1. haydeeite (Cl2Cu3H6MgO6): r2SCAN+U+rVV10 heat of formation -1.25 eV per atom
2. HgK4O12Pu3 (space group #229): DFT (r2SCAN) heat of formation -2.32 eV per atom
3. C2PbTh3 (space group #194): DFT (r2SCAN) heat of formation -0.50 eV per atom
4. As4GeZn2 (space group #62): DFT (r2SCAN) heat of formation -0.17 eV per atom
5. Ca3Mg7Ir4 (space group C2/m): DFT (r2SCAN) heat of formation -0.33 eV per atom
6. AgNpS4Zr (space group #74): DFT (r2SCAN) heat of formation -1.58 eV per atom
7. In6Ir4Sr (space group #121): DFT (r2SCAN) heat of formation -0.32 eV per atom
8. As2BaPd4Sn (space group #123): DFT (r2SCAN) heat of formation -0.65 eV per atom